Calculated properties

When cubic Be3Mn4Si3O12S (space group #218) is calculated with BEEF-vdW (remark: in its own antiferromagnetic order), the magnetic moment is 0.0 μB/atom.